Computed values

Calculations on ZrAuZn2 in Fm-3m with WC yield an E_f of -0.34 eV per atom.
Calculations on NiAgIn4 in P4/mmm with LAK (remark: doubtful: it includes the strain energy of another functional's geometry) yield an E_f of -0.03 eV per atom.
Calculations on Hg2SeS in P1 with r²SCAN+D3(BJ) yield an E_f of -0.27 eV per atom.
With PET-OMAD-S+D3(BJ) (machine-learned potential), we obtain for Mg6TeS5 in Cm an E_f of -1.27 eV per atom.
Calculations on Zr2Ni2Si in Immm with r²SCAN yield an E_f of -0.69 eV per atom.
With r²SCAN, we obtain for Cu2AlBiO6 in R3 an E_f of -1.30 eV per atom.
Calculations on MgSrCu2 in P6_3/mmc with optB88-vdW (remark: doubtful: it includes the strain energy of another functional's geometry) yield an E_f of -0.14 eV per atom.
Calculations on Sc2MoGa5 in I4mm with MS-PBEl (remark: doubtful: it includes the strain energy of another functional's geometry) yield an E_f of -0.44 eV per atom.
Calculations on Hf3TaN3 in R3m with r²SCAN yield an E_f of -1.39 eV per atom.
With r²SCAN, we obtain for TiMoGe4 in F222 an E_f of -0.21 eV per atom.
Calculations on BaCu2Al in P6_3/mmc with GGA-PBEsol yield an E_f of -0.19 eV per atom.
With r²SCAN+D3(BJ), we obtain for HfZrCN in Pmn2_1 an E_f of -1.16 eV per atom.
Calculations on PtSnSb in Pmn2_1 with DFT-LDA (remark: doubtful: it includes the strain energy of another functional's geometry) yield an E_f of -0.47 eV per atom.
Calculations on Sr3Ag2Cd2P4 in P-3m1 with PET-OMat-S (machine-learned potential) yield an E_f of -0.69 eV per atom.
Calculations on La2Au4Zn2GaSn in C222 with LAK (remark: doubtful: it includes the strain energy of another functional's geometry) yield an E_f of -0.58 eV per atom.
Calculations on RbHgScF6 in P312 with SevenNet-l3i5 (machine-learned potential) yield an E_f of -2.92 eV per atom.
Calculations on Y4InAl in P-6m2 with r²SCAN yield an E_f of -0.42 eV per atom.
Calculations on AuCu7 in Fm-3m with HSE yield an E_f of -0.02 eV per atom.
With r²SCAN, we obtain for Hg7S5Se2 in R3m an E_f of -0.23 eV per atom.
Calculations on Ti2Pt in I4/mmm with DFT-LDA yield an E_f of -0.73 eV per atom.
Calculations on ZrTi3Ta4Si4 in I4mm with HSE yield an E_f of -0.62 eV per atom.
With MS-PBEl, we obtain for Ba2AuIn3 in Cm (remark: doubtful: it includes the strain energy of another functional's geometry) an E_f of -0.59 eV per atom.
With r²SCAN, we obtain for WMoRu4Rh2 in Amm2 an E_f of -0.17 eV per atom.
With r²SCAN+SOC, we obtain for Sc3Mo in Immm an E_f of 0.17 eV per atom.